Computed values

r2SCAN meta-GGA gives Mg8Pt4Pd2ZnIn (P2/m) a V/N of 16.3 Å³ per atom.